DFT results

r2SCAN on r2SCAN+rVV10 geometries predicts that a C atom (in C4H10Ga; bonded to 2 H, C and Ga; one of 2 alike) of reacted GaEt3 (split into C4H10Ga (on Al and N) and C2H5 (on Al)) on clean AlN(10-10) slab (surface coverage 1.08 nm⁻²) (remark: other products may be lower) has a Bader charge of C (ground state) of -0.38 e, a Bader charge of C (with the core hole, counting its charge) of -1.19 e, an adsorbate's gain of Bader electrons with the core hole (which overstates the charge transfer) of 0.21 and a range of the initial-state C 1s shifts over the like atoms (highest less lowest) of 0.07 eV. DD-RSH-CAM gives W_i in B-Nb2O5 [C2/c] (remark: the guest may have taken a host atom's site) a distance from the W atom to its nearest neighbour, O (charge +6) of 1.81 Å, a distance from the W atom to its nearest neighbour, O (charge +5) of 1.80 Å and a distance from the W atom to its nearest neighbour, O (charge +4) of 1.81 Å. rev-vdW-DF2 predicts that 5-layer MoSe2 with the layer registry AbA/BcB/CaC/BcB/AbA (stacking listed bottom to top, anions in uppercase) (remark: not checked against measurements; sensitive to the choice of valence shells) has an interlayer binding energy (per interface) of 22.61 meV/Å². DFT (LDA) gives polar orthorhombic ZrO2 (space group Pca2_1) with 12.5% of the cations replaced by V and 6.25% of the anions replaced by N (stress-free, one SQS (Zr28V4O60N4), homogeneous switching, polar layers become spacers and spacers become polar) (remark: the same calculation in r2SCAN+rVV10 missed its lab check; the polar phase is strongly distorted; a more distorted form of the stress-free polar phase is lower; real films switch at far lower fields) an intrinsic coercive field from the path's steepest slope (forward) of 6.2 MV/cm and an intrinsic coercive field from the path's steepest slope (backward) of 1.5 MV/cm. r2SCAN+rVV10 gives Sr-Si codoped zincblende GaN with 8.33% and 8.33% of the cations replaced, respectively (stress-free, Ga40Sr4Si4N48 SQS supercell, one configuration) an effective coordination number of Ga of 3.9, a mean bond length of Ga of 1.951 Å, an effective coordination number of Si of 3.9, a mean bond length of Si of 1.783 Å, an effective coordination number of Sr of 4.0 and a mean bond length of Sr of 2.355 Å. DFT (r2SCAN) predicts that an In atom (bonded to 6 O; 2.75 Å from the defect) at interstitial H (charge +1; as a hydroxyl; nearest metals In at 2.6 Å, In at 2.6 Å, In at 2.7 Å, In at 2.7 Å and In at 2.8 Å) in In-Ga-Zn oxide (amorphous, 5:1:3 metal atomic ratio) (remark: not checked against measurements; a learned potential made the glass; without the cell's charged background, about 0.2 eV higher per unit of positive charge; with the core hole its sign may differ) has an initial-state In 1s binding-energy shift (relative to its element's mean in the defect-free film) of -0.18 eV and an initial-state In 1s binding-energy shift (relative to the same atom without the defect) of 0.03 eV. RPBE//r2SCAN+rVV10 predicts that the reaction Al-O-H* + Hf(NMe2)4 → Al-O-Hf(NMe2)3* + HNMe2 (next cycle's ligand exchange; following O-H* + AlMe3 → O-AlMe2* + CH4 and then O-AlMe2* + H2O → O-AlMe(OH)* + CH4 and then O-AlMe(OH)* + H2O → O-Al(OH)2* + CH4; the grafted Al is bonded to one O and one OH of the surface) on α-cristobalite SiO2(101) with single silanols (one OH per surface Si) at 4.9 per nm² (A = 1.63 nm² per surface cell) (remark: r2SCAN+rVV10 missed its lab check on barriers; a barrierless path may exist; a higher saddle may lie on the way; a lower path may exist; other bonds change too; the starting surface has a lower form) has an activation barrier (from the adsorbed state) of 0.49 eV, a transition-state energy (relative to the separated reactants) of 0.01 eV and a reverse barrier (from the adsorbed products) of 0.67 eV. HSE06-D3(BJ)//r2SCAN+rVV10 predicts that the ligand transfer O* + TiF4 → O-TiF3* + F*, which hands F to a top Mg atom (originally bonded to 5 O) on bare MgO(100) (1.41 nm² cell) (remark: not checked against measurements) has an adsorption energy before reaction (negative if bound) of -2.57 eV and a reaction energy (from the separated reactants to the product) of -0.23 eV. r2SCAN+rVV10 predicts that the reaction NH2* + MeOH → OMe* + NH3 (surface group's replacement) on (10-10) surface of GaN with one NH2 group on each outermost gallium atom and one hydrogen atom on each outermost nitrogen atom (in-plane supercell area of 0.99 nm²) (remark: charges from the smooth valence density) has a Bader charge of the reacting Ga atom at the transition state of 1.69 e, a Bader charge of the reacting N atom at the transition state of -1.36 e, a Bader charge of the reacting O atom at the transition state of -1.24 e and a Bader charge of the reacting H atom at the transition state of 0.49 e. DFT (r2SCAN) gives an H atom (neighbours Zn at 1.68 Å (which has 3 O), In at 2.08 Å (5 O); nearest O at 2.74 and 2.76 Å) at an O vacancy holding one H (charge +1; as H on metal; the missing O was bonded to 2 In and 2 Zn; nearest metals Zn at 1.9 Å, In at 2.1 Å, Zn at 2.6 Å, In at 3.0 Å and In at 3.6 Å) in In-Zn-O in the amorphous phase (In:Zn at. ratio 1:1) (remark: such values missed their lab check, which had only other elements; a learned potential made the glass) a quadrupole coupling C_Q of ²H of 0.045 MHz and a field-gradient asymmetry η of 0.37. DFT (r2SCAN) predicts that the Nb_W-N_Se associate in 2H-WSe2 [P6_3/mmc] (2H structure, lattice parameters fixed at measured values, net charge 0) (remark: such values missed their lab check, which had only other elements) has an initial-state Se 3d binding-energy shift from the perfect crystal (mean over 2 atoms 4.2 Å from the defect's centre) of -0.06 eV and an initial-state W 4f binding-energy shift from the perfect crystal (one atom 4.2 Å from the defect's centre) of -0.03 eV. DFT (r2SCAN) gives a W atom (bonded to 3 O at 2.07 to 2.29 Å and 6 W at 2.71 to 3.31 Å; bonded to the added O; in the electrode's outer plane) at interstitial O (1.3 Å outside the electrode's outer plane) in a stack of amorphous HfO2 capacitor with W(110) electrodes and 6.2 excess O atoms per nm² (remark: one small model of the interface; the stack has a lower, rebuilt form; includes a wider rearrangement of the stack) a Bader charge of W (ground state) of 0.77 e. harmonic transition-state theory on rev-vdW-DF2 gives the reaction CH3OH* → CH3* + OH* on Ru(10-15) precovered with 2.2 tmm per nm² (1.35 nm² cell, tmm: trimethylenemethane) (remark: this method missed its lab check on clean surfaces' barriers; the layer rearranges into a lower form than its reference; the layer has a lower arrangement that the search missed; counts from the reactant's rearranged layer; the search may have missed a lower arrangement of the layer) a log10 of the forward rate constant in s⁻¹ (200 °C) of -1.7, a log10 of the forward rate constant in s⁻¹ (300 °C) of 0.7 and a log10 of the forward rate constant in s⁻¹ (400 °C) of 2.5. RPBE at r2SCAN's lattice gives Mg on C's site next to O on C's site in C [Fd-3m] (charge -2, Cs symmetry, atom: the defect's O, with 2 C and 1 Mg as neighbours) a single-atom (Einstein) wavenumber (stiffest axis, with all other atoms held) of 946 cm-1. rev-vdW-DF2 predicts that the Ti_Ta defect 1.2 Å beneath the Si-terminated (10-12) surface of TaSi2 has a distance from Ti to the nearest Ta of 3.22 Å. HSE06-D3//r2SCAN+rVV10 predicts that N2O on (2×1) Si0.5Ge0.5(100) with the dimer dangling bonds saturated by chlorine, one Cl per dimer atom (0.82 intact molecules per nm²) (remark: not checked against measurements; one random arrangement of the alloy; at best metastable, as a reacted form is lower in r2SCAN+rVV10) has an adsorption energy (negative if bound) of -0.17 eV. B3LYP-D4/C-PCM gives the second intermediate in the aqueous cleavage of the W-O bond of WO2(OH)-OWO2OH (a cluster model of WO3) by HF2⁻ (2 further explicit waters, etchant at 1 mol/L, a path on which the metal first binds the new group; at this point: with the bond whole and a new group other than water on the metal) a W-O distance (bond to the leaving group) of 1.904 Å. DFT-PBEsol predicts that (Sc, Mo) co-doped monoclinic ZrO2 (P21/c) with 12.5% Sc and 6.25% Mo on the cation sites (stress-free, Zr26Sc4Mo2O64 SQS supercell, one configuration) has a mean static permittivity (at fixed strain) of 22.2, a lowest principal static permittivity (at fixed strain) of 17.7, a middle principal static permittivity (at fixed strain) of 23.0 and a highest principal static permittivity (at fixed strain) of 25.7. PBEsol ΔSCF on r2SCAN+rVV10 geometries predicts that an N atom (bonded to 2 C and Hf, and to Ge of the surface; one of 2 alike) of intact adsorbed Hf(NMe2)4 on bare Ge(100) slab with p(2×2) dimer buckling (surface coverage 0.78 nm⁻²) (remark: its lab check passed, but had no case like this) has a core-level N 1s binding energy (from the vacuum level of the adsorbate-free surface, calibrated to one measured line) of 403.82 eV. harmonic transition-state theory on optB88-vdW//rev-vdW-DF2 gives Co(CH2CHCH2)(CO)3* dissociation to Co(CH2CHCH2)(CO)2* and CO* on Co–Si-terminated CoSi(100) with an adlayer of 20.5 Co atoms nm⁻² (in-plane cell area 1.56 nm²) (remark: the same calculation in rev-vdW-DF2 missed its lab check on clean surfaces' barriers; the barrier may be far too high, as the top wasn't joined to the reactant; no saddle, as the path falls straight to the products; may be too fast, as any rise to the separated fragments isn't counted) a log10 of the reaction probability per collision from the gas (300 °C) of 0.0. DFT (r2SCAN) gives an In atom (bonded to 6 O; 2.22 Å from the defect) at an O vacancy holding one H (charge +1; as H on metal; the missing O was bonded to 3 In and 1 Zn; nearest metals In at 1.8 Å, Zn at 2.0 Å, In at 2.2 Å, Ga at 3.5 Å and Zn at 3.7 Å) in In-Ga-Zn oxide (amorphous, 2:1:2 metal atomic ratio) (remark: such values missed their lab check, which had only other elements; a learned potential made the glass; includes a lasting rearrangement of the glass) a quadrupole coupling C_Q of ¹¹⁵In of -150 MHz and a field-gradient asymmetry η of 0.73. hybrid DFT (HSE06) gives the W_Hf-Ba_Hf associate in monoclinic HfO2 [P2_1/c] (charge -1, spin 1/2, about C1 symmetry, nucleus: Hf with 7 O at 2.04 to 2.30 Å, 3.4 Å from the atom with the most spin) (remark: hardly checked against measurements for such a metal; the isotropic part lacks core polarization) a principal ¹⁷⁷Hf hyperfine value (smallest in size) of 24.3 MHz, a principal ¹⁷⁷Hf hyperfine value (middle in size) of 25.2 MHz and a principal ¹⁷⁷Hf hyperfine value (largest in size) of 27.9 MHz. r2SCAN on r2SCAN+rVV10 geometries predicts that a C atom (in a molecule with no bond to the surface; bonded to 3 C and Ru; one of 2 alike) of intact adsorbed tricarbonyl(2,3-dimethylbutadiene)ruthenium on hydroxylated α-Al2O3(0001) surface with 15.3 bridging OH groups per nm² (surface coverage 0.73 nm⁻²) has a Bader charge of C (ground state) of -0.12 e, a Bader charge of C (with the core hole, counting its charge) of -1.19 e and an adsorbate's gain of Bader electrons with the core hole (which overstates the charge transfer) of 0.06. r2SCAN ΔSCF predicts that a metal with a share of the trapped electrons at an O vacancy holding one H (charge -1; with two electrons trapped on metals) in In-Ga-O in the amorphous phase (In:Ga at. ratio 2:1) (remark: not checked against measurements; a learned potential made the glass; without the cell's charged background, about 0.2 eV higher per unit of positive charge; most sites may ionize in a larger cell; some sites aren't minima in HSE06; some sites include a lasting rearrangement of the glass; most sites are probably less stable than at charge +1) has a core-level In 3d binding-energy shift (relative to its element's mean in the defect-free film, lowest of 26 sites where that is In) of -0.74 eV, a core-level In 3d binding-energy shift (relative to its element's mean in the defect-free film, highest of 26 sites where that is In) of -0.12 eV, a core-level In 3d binding-energy shift (relative to its element's mean in the defect-free film, mean over the 3 sites where it's bonded to 3 O) of -0.54 eV, a core-level In 3d binding-energy shift (relative to its element's mean in the defect-free film, mean over the 3 sites where it's bonded to 3 O and 1 H) of -0.18 eV, a core-level In 3d binding-energy shift (relative to its element's mean in the defect-free film, mean over the 13 sites where it's bonded to 4 O) of -0.44 eV and a core-level In 3d binding-energy shift (relative to its element's mean in the defect-free film, mean over the 4 sites where it's bonded to 5 O) of -0.45 eV. PBEsol ΔSCF on r2SCAN+rVV10 geometries predicts that an I atom (bonded to Si, and to Ni of the surface) of intact adsorbed SiI4 on bare (010) surface of NiSi (space group Pnma, b < a and b < c) (surface coverage 0.89 nm⁻²) (remark: not checked against measurements; the thin slab distorts; the surface is metastable, as it has a lower form; partly dissociated, with a bond stretched by over 18%; at best metastable, as a reacted form is lower) has a core-level I 3d5/2 binding-energy shift (relative to I bonded to Si in gaseous SiI4, after adding the adsorbate-free surface's work function) of -2.13 eV. harmonic transition-state theory on rev-vdW-DF2 gives the reaction Cu(Me-amd)* → Cu(CH3NC(CH3)NCH2)* + H* on Al-terminated θ-CuAl2(001) precovered with 2.2 Me-amd per nm² (1.83 nm² cell, Me-amd: N,N'-dimethylacetamidinate) (remark: this method missed its lab check on clean surfaces' barriers; the layer has a lower arrangement that the search missed; the surface itself rearranges; the layer rearranges into a higher form than its reference, and a lower one may exist; any barrier to entering the layer is left out; may be too fast, as any rise to the separated fragments isn't counted) a log10 of the reaction probability per collision from the gas (300 °C, if the layer doesn't block it) of 0.0. ωB97M-V//PBE0-D3(BJ) gives the gas-phase reaction [ZnMeF]2 → 2 ZnMeF (remark: not checked against measurements) a Gibbs energy of reaction at 500 K and 1 bar of 44 kJ/mol and a Gibbs energy of reaction at 700 K and 1 bar of 14 kJ/mol. transition-state theory on RPBE with r2SCAN+rVV10's prefactor gives a single Ti adatom at a type-A step edge (square microfacet) of Re(0001) (remark: the same calculation in r2SCAN+rVV10 missed its lab check on barriers) a rate per path of hopping on the terrace (25 °C) of 2.1e+10 s⁻¹ and a rate per path of hopping on the terrace (100 °C) of 5.3e+10 s⁻¹. LAK on r2SCAN geometries predicts that an O atom (neighbours Ga at 1.81 Å (which has 4 O), Ga at 1.82 Å (4 O), Zn at 2.10 Å (4 O); 2.58 Å from the defect) at interstitial H (charge -1; as H on metal; nearest metals Zn at 1.7 Å, Zn at 1.7 Å, Ga at 3.1 Å, Ga at 3.2 Å and Ga at 3.4 Å) in amorphous Ga-Zn oxide (Ga:Zn = 1:1) (remark: such values missed their lab check; a learned potential made the glass; usually not the lowest form at this charge) has a quadrupole coupling C_Q of ¹⁷O of 5.29 MHz and a field-gradient asymmetry η of 0.21. hybrid DFT (HSE06) gives a Ga vacancy near the interface between HfO2 and GaN(0001) (1.6-Å depth in GaN relative to interface 2, (000-1) (N-polar) GaN face adjoining HfO2, bonded to 4 N atoms) (remark: one site in one model; the defect moves or rebonds away from this site; includes a wider rearrangement of the stack; not converged with the cell's size; this method missed its lab check; includes rebonding) a mass-weighted displacement ΔQ between the charge states (+4/+2) of 14.1 amu^½ Å. DFT (r2SCAN) predicts that Mg at the Σ11 [1-10] symmetric tilt grain boundary with (113) boundary plane in fcc Al (taking the place of aluminum atoms, 7.56 solute atoms per square nanometre) has a shortest Mg-Mg distance of 2.82 Å, a shortest Mg-Al distance of 2.90 Å and an expansion normal to the boundary, relative to the clean one of 0.29 Å. rev-vdW-DF2 predicts that the reaction Pt(PF3)2* → Pt(PF3)* + PF3* on Si-terminated PtSi(011) (axes b < a < c) precovered with 10.1 Si per nm² (1.58 nm² cell) (remark: this method missed its lab check on clean surfaces' barriers; it binds differently on the clean surface) has an energy of the transition state less that on the clean surface, both relative to the gas of -0.64 eV.